First-principles data

Q: What does r2SCAN+rVV10 give for MgAlPO in Cmc21?
A: The calculated band-gap energy is 2.83 eV.

Task: estimate the r²SCAN result for WNF in P2₁/c, No. 14 (spin-unpolarized).
Answer: calculated band-gap energy 0.00 eV

Q: What does HSE06 give for IrCd₃O₆ in P2/c, No. 13?
A: The calculated band-gap energy is 1.60 eV.

Task: estimate the r²SCAN result for HfPd₂O₆ in Pnnm, No. 58.
Answer: calculated band-gap energy 0.64 eV

Q: What does r2SCAN0 give for YNdCa₂Li₂F₁₂ in P1, No. 1 (remark: 4f levels left out)?
A: The calculated band-gap energy is 11.10 eV.

Q: What does r2SCAN+rVV10 give for Be₂Zn₂MgTe₅ in P1, No. 1?
A: The calculated band-gap energy is 2.52 eV.

Q: What does HSE06 give for Fe₄GeO₈ in P6₃mc, No. 186?
A: The calculated band-gap energy is 2.87 eV.

Q: What does r2SCAN+rVV10 give for RhOSe in F-43m?
A: The calculated band-gap energy is 0.00 eV.